Computed values

TaPdGa (space group I4mm) by r2SCAN => computed band gap 0.0 eV
K2ScHCl6 (space group C2/m) by r²SCAN+rVV10 => computed band gap 4.3 eV
Fe7Co (space group C2/m) by r2SCAN => computed band gap 0.0 eV
Mn$_{3}$Si$_{2}$Y (space group C2/m, no. 12) by r2SCAN => computed band gap 0.0 eV
C$_{9}$H$_{11}$FN$_{2}$O$_{5}$ (space group P2$_{1}$, no. 4) by r²SCAN+rVV10 => computed band gap 3.7 eV
Y2PoS2 (space group P-3m1) by HSE06 => computed band gap 2.1 eV
C$_{14}$H$_{18}$N$_{2}$S$_{6}$ (space group P$\bar{1}$, no. 2) by HSE06 => computed band gap 1.7 eV
BSeTa (space group R$\bar{3}$m, no. 166) by HSE06 => computed band gap 0.0 eV
BaMnS$_{3}$Sr (space group Pnma, no. 62) by HSE06 => computed band gap 2.9 eV
K2LaPrO4 (space group P2/m) by HSE06 (remark: 4f levels left out) => computed band gap 5.0 eV
ErYMgS4 (space group Imma) by r2SCAN (remark: 4f levels left out) => computed band gap 2.3 eV
CdI2-type HfSe$_{2}$ by HSE06 => computed band gap 1.2 eV [lab value: band gap 1.13 eV]
O$_{8}$RbTi$_{4}$ (space group Cm, no. 8) by HSE06 => computed band gap 1.0 eV
Nb$_{3}$Zn (space group Pm$\bar{3}$m, no. 221) by r2SCAN => computed band gap 0.0 eV
BaLaNiO$_{4}$ (space group I4mm, no. 107) by r²SCAN+U => computed band gap 0.0 eV
HfV3O9 (space group Cc) by HSE06 => computed band gap 1.8 eV